compound & space group & system & theory & remark & result \\
\hline
surface reaction SiH₄* → SiH₃* + H* over Si-terminated CoSi₂(111) with a preadsorbed cyclopentadienyl density of 4.0 per nm² & - & simulation cell of 1.49 nm² in the surface plane & harmonic transition-state theory on r2SCAN+rVV10//rev-vdW-DF2 & the same calculation in rev-vdW-DF2 missed its lab check on clean surfaces' barriers; the layer has a lower arrangement that the search missed; the barrier may be too high, as the path starts above the reactants' lowest state; the saddle has no imaginary mode on a rigid slab; the layer rearranges into a higher form than its reference, and a lower one may exist; DFT didn't follow the whole path & log10 of the forward rate constant in s⁻¹ at 200 °C 4.9; log10 of the forward rate constant in s⁻¹ at 300 °C 6.0; log10 of the forward rate constant in s⁻¹ at 400 °C 6.7; base-10 logarithm of the reaction probability per incident gas molecule at 300 °C, if not blocked by the layer -5.8 \\
Ge dangling bond back-bonded to two Ge and one O near the SiO₂/Ge(001) interface & - & distance from interface 1 into the Ge: 0.6 Å & DFT-r2SCAN & one site in one model; the same calculation in HSE06 failed its lab check on Si and SiC & effective U for charge state 0 -0.04 eV \\
amorphous oxide of Ga and Zn in the atomic ratio 1:1 & - & Zn atom (neighbours O at 1.97, 2.05, 2.17 and 2.49 Å; H at 1.63 Å; nearest metal Ga at 2.90 Å; 1.63 Å from the defect) at an O vacancy with one H 2.5 Å away (charge -1; as H on metal; the missing O was bonded to 1 Ga and 2 Zn; the metals nearest to the vacant site are Ga at 1.6 Å, Zn at 1.7 Å, Zn at 2.2 Å, Ga at 2.9 Å and Ga at 3.3 Å) & LAK on r2SCAN geometries & such values missed their lab check; a learned potential made the glass; metals trap two of the electrons & ⁶⁷Zn quadrupole coupling C_Q (eQV_zz/h) -26.3 MHz; EFG tensor asymmetry 0.63 \\
the gas-phase protolysis VOCl3 + CH3OH → VO(CH3O)Cl2 + HCl & - & - & PBE0-D3(BJ)//ωB97X-D3(BJ) & the same calculation in ωB97M-V missed its lab check on transition metals' reaction enthalpies & ΔH_r(T = 298 K) -20.3 kJ mol⁻¹ \\
In-Ga-Zn oxide (amorphous, 1:3:6 metal atomic ratio) & - & O atom (bonded to 2 Ga and 2 Zn; 3.16 Å from the defect) at an O vacancy holding one H (charge +1; as H on metal; the missing O was bonded to 1 In, 1 Ga and 2 Zn; nearest metals Zn at 1.9 Å, Zn at 2.0 Å, Ga at 2.4 Å, In at 2.4 Å and Zn at 2.9 Å) & DFT-r2SCAN & such values missed their lab check; a learned potential made the glass & electric quadrupole coupling constant C_Q of the O-17 nucleus 3.76 MHz; EFG tensor asymmetry 0.54 \\
monoclinic O₂Zr & P2₁/c & complex formed by a Sc-on-Zr substitution and a N-on-O substitution (Sc_{Zr}–N_{O}), ground-state structure at each charge state q & DFT-r2SCAN & the spin is unsure; not checked against measurements & lowest principal value of the elastic dipole tensor for q = +2, E_F = E_VBM (positive = expansive) -4.2 eV; second-largest principal value of the elastic dipole tensor P_ij at q = +2 with the Fermi level at the valence band edge (positive sign for expansion) -0.3 eV; P_1 in the +2 charge state for E_F = E_v (elastic dipole principal values ordered P_1 ≥ P_2 ≥ P_3, positive for dilatation of the crystal) 8.5 eV \\
amorphous gallium zinc oxide (5:1 Ga:Zn) with one O replaced by F & - & - & DFT-HSE06 & a learned potential made the glass; not checked against measurements; the sites that gave a value needn't be typical & standard deviation over sites of the reaction energy for filling the O vacancy from ½F₂ (charge 0 when empty, +1 when filled, Fermi level at the CBM) 0.57 eV; standard deviation over sites of the reaction energy for filling the O vacancy from ½F₂ (charge +2 when empty, +1 when filled, Fermi level at the CBM) 0.43 eV \\
In₂O₃ in the amorphous phase & - & O atom (bonded to 3 In at 2.04 to 2.13 Å), pristine structure from quench run 7 & r2SCAN with semicore states & such values missed their lab check; a learned potential made the glass & electric quadrupole coupling constant C_Q of the O-17 nucleus 5.13 MHz \\
wurtzite AlN & P6₃mc & complex formed by a N vacancy and a Hf-on-Al substitution (V_{N}–Hf_{Al}), charge +1, spin 1/2, about Cs symmetry, nucleus: N with 4 Al at 1.87 to 1.90 Å, 3.61 Å from the atom with the most spin, mean of 2 alike & r2SCAN on HSE06 geometries & in a test radical the isotropic part was over 25% off the all-electron value & ¹⁴N isotropic hyperfine coupling constant 19.5 MHz; ¹⁴N anisotropic hyperfine constant b (A∥ = a + 2b) 3.02 MHz \\
gaseous BI2 & - & name: boron diiodide & binary-encounter-Bethe (BEB) theory on G0W0 levels//ωB97X-D3(BJ) & not checked against measurements & electron-impact ionisation rate coefficient for Maxwellian electrons at kT = 2 eV 7.4e-16 m³/s; electron-impact ionisation rate coefficient for Maxwellian electrons at kT = 3 eV 5.1e-15 m³/s; electron-impact ionisation rate coefficient for Maxwellian electrons at kT = 5 eV 2.8e-14 m³/s; electron-impact ionisation rate coefficient for Maxwellian electrons at kT = 10 eV 1.2e-13 m³/s \\
Ga vacancy near the interface of SiO₂ on polar Al₀.₂₅Ga₀.₇₅N & - & 3.9 Å inside Al₀.₂₅Ga₀.₇₅N from its N-polar (000-1) interface with SiO₂ (interface 2), bonded to 4 N & DFT-HSE06 & one site in one model; a metastable level; a broken-symmetry spin state; this method missed its lab check & (+1/0) charge transition level above the VBM of Al₀.₂₅Ga₀.₇₅N 0.92 eV; energy from the +1/0 defect transition level up to the Al₀.₂₅Ga₀.₇₅N CBM 2.80 eV; (+1/0) charge transition level above the VBM of amorphous SiO₂ 1.85 eV; (+1/0) charge transition level below the CBM of amorphous SiO₂ 5.63 eV \\
Zn4SeS3 & P-43m & Ni on Zn's site, an ordered alloy & DD-RSH-CAM & a charge may not be stable; this method missed its lab check & most positive stable charge 0.00 e; minimum stable charge state -1 e \\
amorphous Al2O3 with 7.2 F per nm² & - & C atom (bonded to 3 H and Si; C-Si 1.87 Å) of intact adsorbed SiMe2(NMe2)2, coverage 0.90 per nm² & r2SCAN ΔSCF on r2SCAN+rVV10 geometries & its lab check passed, but had no case like this; one small patch, and a learned potential made the glass; the surface is metastable, as it has a lower form & C 1s binding energy (referenced to the vacuum level of the adsorbate-free surface, calibrated to one measured line) 291.72 eV \\
amorphous In-Ga-Zn oxide (In:Ga:Zn = 5:1:6) & - & Zn atom (bonded to 4 O at 1.90 to 2.00 Å), defect-free, quenched sample 6 & LAK on r2SCAN geometries & such values missed their lab check; a learned potential made the glass & ⁶⁷Zn quadrupole coupling C_Q (eQV_zz/h) -13.1 MHz \\
unfunctionalized RuAl(110) & - & ordered monolayer of the carboxylic acid C3H6O2 (R-COOH → RCOO* + ½ H2, R = ethyl), 5.32 molecules/nm², 2 per cell & optB88-vdW on rev-vdW-DF2 geometries & not checked against measurements; r2SCAN+rVV10's magnetism here may be an artefact & reaction energy per molecule relative to the uncoated surface and gas-phase molecules (negative = favorable) -1.68 eV \\
monoclinic HfO2 & P21/c & Al on Hf's site next to Lu on Hf's site, charge -1, spin 1/2, about C1 symmetry, nucleus: Hf with 7 O at 2.03 to 2.28 Å, 3.72 Å from the atom with the most spin & PBEsol on HSE06 geometries & this charge is never the stable one; the isotropic part lacks core polarization & isotropic component of the ¹⁷⁷Hf hyperfine tensor -5.00 MHz; ¹⁷⁷Hf anisotropic hyperfine parameter b (A∥ = a + 2b) 1.09 MHz \\